DFT-HSE06 predicts that Ag2GeSiSe4 (Pmn2_1, #31) has a calculated band gap of 1.93 eV.

r2SCAN+U shifted to the HSE06 gap gives Na2Co(CO3)2 (P-1, #2) a refractive index along c* at a wavelength of 589 nm of 1.53, a real part of the refractive index for E ∥ b at 589 nm of 1.72 and a refractive index n at 30° from [100] (λ = 589 nm) of 1.73.